Computed values

When a neutral In vacancy (next to 12 Cu and 4 In) in AgCu8In3 (P3m1) (36-atom cell) is calculated with hybrid DFT (HSE06), the electronic density of states near the Fermi level (within about 0.4 eV) is 0.274 states/eV per atom.
When yttrium platinum nickel carbide (Y2PtNiC) (P4/mmm) is calculated with N12, the electronic density of states near the Fermi level (within about 0.4 eV) is 0.507 states/eV per atom.